Calculated properties

At the HSE06 ΔSCF on r2SCAN+rVV10 geometries level, a surface C atom (bonded to 3 C, and to Si of the adsorbate; 0.1 Å above the adsorbate-free surface's top heavy atom) beside the adsorbed product of the step C-H* + SiMe3(NMe2) → C-SiMe3* + HNMe2 on diamond(111) slab whose top C atoms each bear a single H (coverage 1.14 per nm²) (remark: its lab check passed, but had no case like this; the product may have lower forms) shows a binding energy E_b of the carbon 1s level with respect to the vacuum level of the surface without adsorbates (calibrated to one measured line) of 288.18 eV and a C 1s CLS relative to the substrate component of -0.04 eV.

According to RPBE//r2SCAN+rVV10, the reaction O-H* + InMe3 → O-InMe2* + CH4 (first ligand exchange) on Ge(100)-(2×1) with one OH and one H per dimer, all OH on the same side of the dimer row (1.28 nm² cell) (remark: not checked against measurements) has an adsorption energy before reaction (negative if bound) of 0.15 eV, a reaction energy with both reactants and products at infinite separation of -1.08 eV, a reaction energy excluding product desorption (separated reactants to adsorbed products) of -1.00 eV and a product desorption energy of -0.09 eV.

According to ωB97X-D3(BJ) (ωB97X-V for some structures), the product complex of the gas-phase ligand exchange Mo(N(CH3)2)4 + AlCl3 → Mo(N(CH3)2)3Cl + Al(N(CH3)2)Cl2 (singlet) (remark: spin-contaminated) has an entropy relative to the separated reactants at 298 K and 1 bar of -198.2 J/(mol K).

At the rev-vdW-DF2 level, PCl3 adsorbate on a distorted, bare cubic TaN(100) slab (coverage 0.65 per nm², reacted: split into P (on N and Ta) and 3 × Cl (on Ta), 3 P-Cl bonds opened) (remark: the thin slab distorts; the surface is metastable, as it has a lower form) shows a shortest Cl-Ta bond length between adsorbate and surface of 2.35 Å.

According to r2SCAN on HSE06 geometries, a Zr_Si-Hf_Si pair in quartz (SiO2) [P3_221] (charge -1, spin 1/2, about C1 symmetry, nucleus: Si with 4 O at 1.58 to 1.63 Å, 5.16 Å from the atom with the most spin) (remark: a lower, rearranged state exists) has a spin density integrated over the atom's Voronoi cell of 0.004 electrons.

According to DFT-PBEsol, the band of the symmetric Mo-O stretch of O bonded to C and two Mo (2 modes per cell) at the reacting site after the step Ru(dmbd)(CO)3 → Ru(dmbd)(CO)2* + CO* (dmbd = 2,3-dimethylbutadiene) on clean Mo(110) surface (1.1 nm² cell) (remark: not checked against measurements; the product may have lower forms) has an infrared intensity I_⊥ (per cell, field perpendicular to the surface plane) of 0.2 km/mol.

At the DFT-r2SCAN level, an O atom (bonded to 4 In; 2.27 Å from the defect) at an O vacancy (charge +2; the missing O was bonded to 3 In and 1 Ga; nearest metals In at 1.9 Å, In at 2.2 Å, Ga at 2.4 Å, In at 2.6 Å and In at 3.3 Å) in amorphous InGaO_x (In/Ga = 3/1) (remark: not checked against measurements; a learned potential made the glass; without the cell's charged background, about 0.2 eV higher per unit of positive charge; with the core hole its sign may differ) shows an initial-state O 1s binding energy relative to the average for oxygen in the defect-free film of 0.31 eV and an initial-state O 1s core-level shift (CLS) from the same atom's binding energy in the pristine structure of 0.61 eV.

According to DFT-r2SCAN, Y diffusion by exchange with a vacancy in Ni3Si [Pm-3m] (on Ni's site, paired with a vacancy of Ni) (remark: this method missed its lab check) has a diffusion activation energy at constant vacancy concentration of 0.62 eV.

At the RPBE + harmonic transition-state theory on rescaled r2SCAN geometries and vibrations level, F hopping between interstitial positions in HfC [Fm-3m] (at rest F takes a site of C and pushes that atom out, under 1 bar of F2, as if the solution stayed dilute and no compound formed) (remark: not checked against measurements; reaching this path from the most stable site may cost more) shows a log10 permeability in atoms/(m·s) at 100 °C of -27.9, a log10 permeability in atoms/(m·s) at 400 °C of -7.3 and a log10 permeability in atoms/(m·s) at 800 °C of 2.2.

At the ωB97M-V/C-PCM//B3LYP-D4 level, Si–Ge bond cleavage in Si(GeH3)2(OH)-GeH3 (a cluster model of SiGe) by NH2O⁻ in aqueous solution (3 further explicit waters, etchant at 1 mol/L, associative path) (remark: this method missed its lab check; ωB97M-V's barriers for Ge and SiGe are far above those from measured etch rates) shows an overall free-energy barrier ΔG‡ (25 °C, largest climb from the reactants or any earlier minimum) of 38.3 kJ mol⁻¹ and a log10(k_Eyring/s⁻¹) per bond at 25 °C with 1 mol/L etchant of 6.1.

At the HSE06 (partly with r2SCAN force constants) + T-matrix and Boltzmann transport level, F on P's site in zinc-blende BP [F-43m] (charge -1, 1 unpaired electron, F relaxed off the site, no free-carrier scattering, 1e20 defects/cm³) (remark: the same calculation in r2SCAN missed its lab check on dopants that give free carriers; leaves out scattering by the defect's spin or reorientation; from a small supercell, whose images affect the defect strongly) shows a lattice contribution to the thermal conductivity at 200 K of 259 W/(m·K), a lattice contribution to the thermal conductivity at 400 K of 125 W/(m·K) and a lattice contribution to the thermal conductivity at 600 K of 91.2 W/(m·K).

According to DFT-r2SCAN, an Y_Zr-Ga_Hf pair in HfZrO4 [Pc] (polar orthorhombic phase, Hf and Zr in alternate (001) planes, charge 0) (remark: such values missed their lab check, which had only other elements) has an initial-state chemical shift of the zirconium 3d binding energy for one atom 4.6 Å from the centre of the defect, referenced to the perfect lattice of -0.05 eV.

At the DFT-HSE06 level, Ge on As's site in zinc-blende AlAs [F-43m] (charge +1, 2 unpaired electrons) (remark: rough, as its electronic state depends on the k-points) shows a d(Ge–Al) to the closest Al atom of 2.51 Å, a radial force constant of the shortest Ge–Al pair of 5.9 eV/Å², a d(Ge–Al) for the 2nd–4th nearest Al atoms of 2.54 Å and a Ge–Al stretching force constant for the 2nd to 4th nearest Al atoms of 3.1 eV/Å².

According to optB88-vdW//rev-vdW-DF2, AlH3* on Al-terminated Ni2Al3(10-11) (remark: the same calculation in rev-vdW-DF2 missed its lab check) has a surface binding energy of the adsorbate, E_b (negative if bound) of -2.32 eV and a formation energy with respect to solid Al and gas-phase H2 of -1.11 eV.

According to DD-PBE0 on HSE06 geometries, F on O's site next to interstitial F in monoclinic ZrO2 [P21/c] (charge -1, spin 1/2, on the O site with 3 Zr at a mean 2.09 Å, about C1 symmetry, nucleus: Zr with 6 O at 2.03 to 2.30 Å and 1 F at 2.34 Å, 3.42 Å from the atom with the most spin) (remark: hardly checked against measurements for such a metal; much of the isotropic part may be the PAW potential's error; the isotropic part is numerically unsure by about 3 MHz; the orbital term is left out, and may be large; the isotropic part lacks core polarization) has an isotropic component of the ⁹¹Zr hyperfine tensor of 7.22 MHz.

According to LAK on r2SCAN geometries, an H on metal at an O vacancy holding one H (charge +1) in amorphous phase of In-Ga-Zn-O with 1:3:6 cation stoichiometry (remark: such values missed their lab check, which had only other elements; a learned potential made the glass; some sites include a lasting rearrangement of the glass) has an average absolute value of C_Q(²H) across 24 sites of 0.062 MHz, a ²H quadrupole coupling e²qQ/h (C_Q), smallest magnitude among 24 sites of 0.027 MHz, an unsigned quadrupolar coupling C_Q of the ²H nucleus, greatest value among 24 sites of 0.093 MHz, a 1σ dispersion in the magnitude of C_Q (e²qQ/h) for ²H over 24 sites of 0.018 MHz, a ⟨abs(C_Q)⟩ of ²H over 10 sites bonded to 1 Ga and 1 Zn of 0.067 MHz and a ²H NQCC magnitude abs(C_Q), averaged over the 7 sites where it is bonded to 2 Zn of 0.062 MHz.

According to RPBE on r2SCAN geometries, an extra Ti atom in amorphous Ru50Zr50 (relaxed from the largest voids, mean over sites) (remark: not checked against measurements; a learned potential made the glass) has an E_sol vs. bulk Ti of -0.09 eV.

At the PBE0-D3(BJ)//ωB97X-D3(BJ) level, the gas-phase abstraction Ru(MeCp)2 + O → Ru(cyclo[C(CH2)CHCHCHCH])(MeCp) + OH (remark: the same calculation in ωB97M-V missed its lab check on activation energies; a lower saddle may exist) shows an activation enthalpy ΔH‡ at 298 K for the triplet pathway from isolated reactants of -14.6 kJ mol⁻¹.

At the binary-encounter-Bethe (BEB) theory on G0W0 levels//ωB97X-D3(BJ) level, gaseous MoCp2Br2 (name: dibromobis(cyclopentadienyl)molybdenum) (remark: not checked against measurements) shows an electron-impact ionization rate constant (Maxwellian EEDF, T_e = 2 eV) of 2.9e-15 m³/s, an electron-impact ionization rate constant (Maxwellian EEDF, T_e = 3 eV) of 1.6e-14 m³/s, an electron-impact ionization rate constant (Maxwellian EEDF, T_e = 5 eV) of 8e-14 m³/s and an electron-impact ionization rate constant (Maxwellian EEDF, T_e = 10 eV) of 3.4e-13 m³/s.

At the r2SCAN+rVV10 level, the band of the Hf-Cl stretch of Cl bonded to Hf (one mode per cell) at the reacting site after the step O-H* + (O)2HfCl2* → (O)3HfCl* + HCl (earlier: HfCl4 binds at O-H and loses Cl as HCl, then the grafted group loses Cl as HCl to another O-H; one surface proton had also moved) on hydroxyl-covered monoclinic HfO2(001) with 7.6 bridged OH groups per nm² (1.1 nm² cell) (remark: not checked against measurements; the product may have lower forms) shows an infrared intensity I_⊥ (per cell, field perpendicular to the surface plane) of 23 km/mol.

According to a mean-field microkinetic model on optB88-vdW//rev-vdW-DF2 (worse than guessing on published processes), thermal MoCl4/Si3H8 ALD of MoSi2 on tetragonal MoSi2(110) with Mo/Si termination (doses: 10 Pa for 2 s then 100 Pa for 10 s, with 5 s purges) (remark: this model missed its lab check; a dose's limit may be the assumed depth at some temperatures) has a T_min of the ALD window (scan range 50–400 °C) of 175 °C and a high-temperature end of the ALD window for a scan from 50 to 400 °C of 400 °C.

At the r2SCAN + transition-state theory level, an O vacancy holding one H in amorphous In-Zn oxide (In:Zn = 1:5) (mean over sites) (remark: a learned potential made the glass; not checked against measurements; in r2SCAN it would probably ionise first at some sites) shows a lg(k/s⁻¹) at 100 °C of the lowest-barrier reaction turning metal-bound H into hydroxyl, q = +1 of -2.0.

According to rev-vdW-DF2, Nb(CH3)3Cl2* → Nb(CH2)(CH3)2Cl2* + H* on Si-terminated NbSi2(10-12) with 9.8 H nm⁻² preadsorbed (1.53 nm² cell) (remark: this method missed its lab check on clean surfaces' barriers; the layer rearranges into a higher form than its reference, and a lower one may exist; the surface itself rearranges) has a reaction barrier measured from the adsorbed reactant of 0.55 eV.

According to HSE06 on r2SCAN+rVV10 geometries, tetragonal HfO2 (P42/nmc) doped with nitrogen on 3.12% of the anion sites, charge-balanced by oxygen vacancies on 1.56% of the O sites (clamped to the polar phase's (001) plane at 0% biaxial strain, in its own lowest orientation, Hf32O61N2 cell) (remark: the same calculation in r2SCAN+rVV10 missed its lab check; the tetragonal cell is distorted, and is tetragonal only on average) has a total energy relative to the ferroelectric orthorhombic (Pca2_1) film of 58.4 meV per formula unit.

At the r2SCAN+rVV10 level, the band of the O-H stretch of OH bonded to Ga (one mode per cell) at the reacting site after the step O-HfCl3* + H2O → O-HfCl2(OH)* + HCl (earlier: HfCl4 binds at O-H and loses Cl as HCl) on OH-terminated amorphous InGaZnO4 (6.9 OH nm⁻²) (1.2 nm² cell) (remark: not checked against measurements; one small patch, and a learned potential made the glass; other bonds also changed, which the equation doesn't show; the product may have lower forms) shows an infrared intensity I_⊥ (per cell, field perpendicular to the surface plane) of 5.4 km/mol.

At the RPBE ΔSCF on r2SCAN+rVV10 geometries level, a Si atom (in C4H11NSi; bonded to H and N, and to O and Ir of the surface) of reacted SiH3(NEt2) (split into C4H11NSi (on Ir and O), OH (with O from the slab, with no bond to the surface) and H (on Ir)) on Ir(111) surface with a 1/4 ML (2×2) oxygen overlayer in fcc hollow sites (coverage 0.98 per nm²) (remark: not checked against measurements; other products may be lower) shows a core-level Si 2p3/2 binding-energy shift (relative to Si bonded to 3 H and N in gaseous SiH3(NEt2), after adding the adsorbate-free surface's work function) of -0.82 eV.

At the r2SCAN on r2SCAN+rVV10 geometries level, a C atom (bonded to H, 2 C and Co; one of 5 alike) of intact adsorbed CoCp(CO)2 on clean Co(0001) surface (coverage 1.19 per nm²) shows a net Bader charge of the carbon atom in the ground state of -0.13 e, a Bader charge of C with the core hole (hole charge included) of -1.25 e, a Bader electrons gained by the adsorbate upon core-hole creation (overestimates the charge transfer) of 0.77 and a highest minus lowest initial-state C 1s core-level shift (CLS) among like atoms of 0.07 eV.

According to DFT-HSE06, the K_B defect in BN [F-43m] (with the pure elements as reservoirs) (remark: not converged with the cell's size; not checked against measurements) has a defect formation energy at the valence band maximum (q = -2) of 22.92 eV.

According to r2SCAN ΔSCF on HSE06 geometries, a Si atom (bonded to 1 Br at 2.22 Å and 3 Si at 2.32 to 2.40 Å; bonded to the added Br; 0.9 Å into the Si from the interface) at a Si dangling bond (backed by three Si, a model of the Pb1 centre) with added Br (charge 0; at the interface) in a stack of Si(001) with an overlayer of SiO2 (remark: atoms' shifts narrowly missed their lab check; one small model of the interface; the frozen core made Si's shifts 12% too large in test molecules) has a ΔE_B(Si 2p) referenced to the mean E_B inside the Si without the defect of 0.81 eV.

According to r2SCAN-D4/SMD//B3LYP-D4, the aqueous cleavage of the Si-O bond of Si(OSiH3)3-OSiH3 (a cluster model of SiO2) by HO2⁻ (keeping its O-O bond) (3 further explicit waters, etchant at 1 mol/L, associative path) (remark: this method missed its lab check) has a Gibbs free energy of the reactant complex relative to the separated reactants at 25 °C of 27.4 kJ mol⁻¹, a ΔG_TS1 relative to the sum of the isolated reactants (Si–O bond making, T = 25 °C) of 38.6 kJ mol⁻¹, a relative Gibbs energy of the intermediate adduct (25 °C, separated reactants taken as zero) of 7.0 kJ mol⁻¹, a Gibbs free energy of TS2 (Si–O bond cleavage with H transfer) relative to the separated reactants at 25 °C of 52.2 kJ mol⁻¹ and a Gibbs free energy of the product complex relative to the separated reactants at 25 °C of 14.9 kJ mol⁻¹.

According to PBEsol on r2SCAN geometries, Mo migration by the vacancy mechanism in ScAl [Pm-3m] (starting from Mo on Sc's site and a vacancy of Sc, whose lowest pair has Mo moved to Al's site) (remark: not checked against measurements; the whole cell distorts, so it may depend on the cell's size; activation energies built on it missed their lab check) has a migration barrier in all three dimensions of 1.90 eV and a highest saddle-point energy for solute jumps, relative to the most stable solute–vacancy pair of 2.06 eV.

At the LAK on r2SCAN geometries level, a Ga atom (bonded to 5 O; 3.17 Å from the defect) at an O vacancy holding one H (charge -1; as H on metal; the missing O was bonded to 1 In and 2 Ga; nearest metals Ga at 1.6 Å, In at 1.7 Å, Ga at 2.2 Å, Ga at 3.3 Å and In at 3.4 Å) in amorphous InGaO_x (In/Ga = 1/5) (remark: such values missed their lab check; a learned potential made the glass; metals trap two of the electrons, and in HSE06 such forms are almost never as stable as charge +1; includes a lasting rearrangement of the glass) shows a ⁷¹Ga quadrupolar coupling constant C_Q of 9.7 MHz.